Calculated properties

OTiY3 [Pm-3m, cubic], cell parameters taken from Y3ZrO
functional: r2SCAN
mean distance to the nearest neighbour: 2.623 Å
mean distance from the Ti site to its 12 nearest neighbours: 3.425 Å

ordered Mg0.5Cd0.5S [P3m1, trigonal], cell parameters taken from MgZnS2
functional: HSE06
mean distance to the nearest neighbour: 2.380 Å
mean distance from the Cd site to its 4 nearest neighbours: 2.443 Å

Ga3Ge2 [R-3m, rhombohedral], cell parameters taken from Ga3Sn2
functional: PBEsol
mean distance to the nearest neighbour: 2.778 Å
mean distance from the Ge site to its 6 nearest neighbours: 2.762 Å

PtTeO [P4/nmm], on the lattice of NiTeO
functional: PBEsol
mean distance to the nearest neighbour: 2.171 Å
mean distance from the Pt site to its 4 nearest neighbours: 2.038 Å

HfPdNiAl [F-43m], on the lattice of HfPdAuAl
functional: r2SCAN
mean distance to the nearest neighbour: 2.805 Å
mean distance from the Ni site to its 8 nearest neighbours: 2.805 Å

AlAs4Ga6N3 [Imm2, orthorhombic], shear strain of +1.12% between the [010] and [001] directions
functional: r2SCAN
mean distance to the nearest neighbour: 2.200 Å
shortest distance from As to its first shell of neighbours: 2.371 Å
longest distance from As to its first shell of neighbours: 2.395 Å

ordered Sn0.75Ge0.25Te [P2/c, monoclinic], under uniaxial strain of +3% in the [001] direction, other dimensions fixed
functional: r2SCAN
mean distance to the nearest neighbour: 2.984 Å
shortest distance from Sn to its first shell of neighbours: 3.039 Å
longest distance from Sn to its first shell of neighbours: 3.433 Å

AuH [P63mc, hexagonal]
functional: PBEsol
remark: doubtful
mean distance to the nearest neighbour: 1.881 Å

C8Cr3Hf2Ta3 [P2/m, monoclinic], under uniaxial strain of +4.5% in the [001] direction, other dimensions fixed
functional: PBEsol
mean distance to the nearest neighbour: 2.159 Å
shortest distance from Ta to its first shell of neighbours: 2.207 Å
longest distance from Ta to its first shell of neighbours: 2.248 Å

GeK2Se4Zn [P4/nbm, tetragonal], cell parameters taken from Rb2ZnGeSe4
functional: HSE06
mean distance to the nearest neighbour: 2.642 Å
mean distance from the K site to its 10 nearest neighbours: 3.535 Å

AgAu3Hg10Mg2 [Cm, monoclinic], cell parameters taken from Mg2AgAu3Zn10
functional: r2SCAN
mean distance to the nearest neighbour: 2.576 Å
mean distance from the Hg site to its 12 nearest neighbours: 2.839 Å

VCrMnGe [F-43m], -3.6% uniaxial strain along [110], other dimensions held
functional: PBEsol
remark: doubtful
mean distance to the nearest neighbour: 2.431 Å
shortest distance from Cr to its first shell of neighbours: 2.434 Å
longest distance from Cr to its first shell of neighbours: 2.495 Å

Al6Mg2N [Fm-3m, cubic], cell parameters taken from Mg2Sc6N
functional: PBEsol
mean distance to the nearest neighbour: 2.300 Å
mean distance from the Al site to its first shell of neighbours: 2.041 Å

Ba3Ge2Si2 [Immm, orthorhombic], (001)-plane biaxial strain: +2.25%, cell clamped out of plane
functional: r2SCAN
mean distance to the nearest neighbour: 2.914 Å
shortest distance from Ge to its first shell of neighbours: 2.530 Å
longest distance from Ge to its first shell of neighbours: 2.530 Å

CdMnSi [P4/nmm], on the lattice of MgMnSi
functional: r2SCAN
mean distance to the nearest neighbour: 2.528 Å
mean distance from the Cd site to its 9 nearest neighbours: 2.852 Å

WS2 [P-6m2], +1.5% biaxial strain in the (0001) plane, other dimensions held
functional: HSE06+D3
mean distance to the nearest neighbour: 2.402 Å
shortest distance from W to its first shell of neighbours: 2.402 Å
longest distance from W to its first shell of neighbours: 2.402 Å

Rb2VCl2Br4 [I4/mmm], spins up-up-down
functional: PBEsol
mean distance to the nearest neighbour: 2.656 Å

ordered PtSi0.25Ge0.75 [R3m, rhombohedral], cell parameters taken from Sn4SiGe3
functional: r2SCAN
remark: doubtful: a control may not isolate what it is meant to, or may not be quite as described
mean distance to the nearest neighbour: 2.567 Å
mean distance from the Pt site to its 4 nearest neighbours: 2.608 Å

CaIn2Pt4Sn [R-3m, rhombohedral], cell parameters taken from CaAu4In2Sn
functional: PBEsol
mean distance to the nearest neighbour: 2.783 Å
mean distance from the Pt site to its first shell of neighbours: 3.116 Å

BrFGe [P21/m, monoclinic], cell parameters taken from SnFBr
functional: rVV10
mean distance to the nearest neighbour: 2.209 Å
mean distance from the Ge site to its 3 nearest neighbours: 2.252 Å

HfO2, sheet
functional: PBEsol
remark: doubtful
mean distance to the nearest neighbour: 2.085 Å
mean distance from the Hf site to its 6 nearest neighbours: 2.085 Å

Mg2ScPd9 [R-3m], on the lattice of Mg2ScNi9
functional: PBEsol
mean distance to the nearest neighbour: 2.433 Å
mean distance from the Pd site to its first shell of neighbours: 2.383 Å

WP2 [Cmc21], +6.75% shear strain between [001] and [100]
functional: r2SCAN
mean distance to the nearest neighbour: 2.245 Å
shortest distance from P to its first shell of neighbours: 2.152 Å
longest distance from P to its first shell of neighbours: 2.152 Å

BIr3Zr [Pm-3m, cubic], cell parameters taken from SmIr3B
functional: PBEsol
mean distance to the nearest neighbour: 2.279 Å
mean distance from the Zr site to its 12 nearest neighbours: 2.976 Å

Cd3SnSeTe3 [R3m], on the lattice of Pb3SnSeTe3
functional: PBEsol
mean distance to the nearest neighbour: 2.876 Å
mean distance from the Cd site to its 6 nearest neighbours: 3.187 Å

La2MgO6Sn [R-3, rhombohedral], cell parameters taken from MgLa2VO6
functional: r2SCAN
mean distance to the nearest neighbour: 2.061 Å
mean distance from the Sn site to its 6 nearest neighbours: 2.013 Å

Cu3NiV12 [I4/mmm, tetragonal], cell parameters taken from Ti12Cu3Ni
functional: r2SCAN
mean distance to the nearest neighbour: 2.694 Å
mean distance from the V site to its 12 nearest neighbours: 2.787 Å

FeCu2 [P21/m], +1.5% shear strain between [100] and [010]
functional: PBEsol
remark: not the ground state
mean distance to the nearest neighbour: 2.487 Å
shortest distance from Cu to its first shell of neighbours: 2.495 Å
longest distance from Cu to its first shell of neighbours: 2.576 Å

GaTi2 [Cmcm, orthorhombic], shear strain of +4.5% between the [001] and [100] directions
functional: r2SCAN
mean distance to the nearest neighbour: 2.712 Å
shortest distance from Ti to its first shell of neighbours: 2.705 Å
longest distance from Ti to its first shell of neighbours: 3.035 Å

Hf2N3W2 [Imm2, orthorhombic], (010)-plane biaxial strain: -3%, cell clamped out of plane
functional: r2SCAN
mean distance to the nearest neighbour: 2.108 Å
shortest distance from W to its first shell of neighbours: 2.088 Å
longest distance from W to its first shell of neighbours: 2.240 Å

C14H14N4O6 [P-1, triclinic], under uniaxial strain of +2.4% in the [010] direction, other dimensions fixed
functional: HSE06+D3
mean distance to the nearest neighbour: 1.135 Å
shortest distance from O to its first shell of neighbours: 1.239 Å
longest distance from O to its first shell of neighbours: 1.268 Å

BaMgAg2As2O8 [P-3], on the lattice of BaMgAg2V2O8
functional: HSE06
mean distance to the nearest neighbour: 1.903 Å
mean distance from the As site to its 4 nearest neighbours: 1.696 Å